| crystal | case | functional | remark | result |
|---|---|---|---|---|
| MoF6 adsorbed on bare Co(0001) | coverage 1.19 per nm², intact | vdW-DF2 | the same calculation in r2SCAN+rVV10 missed its lab check; at best metastable, as a reacted form is lower in r2SCAN+rVV10 | adsorption energy E_ads (negative = exothermic) -1.58 eV |
| amorphous 1:1:4 indium-gallium-zinc oxide | In atom (bonded to 5 O at 2.08 to 2.37 Å), defect-free, quenched sample 4 | HSE06 on r2SCAN geometries | such values missed their lab check, which had only other elements; a learned potential made the glass | QCC C_Q for In-115 -249 MHz |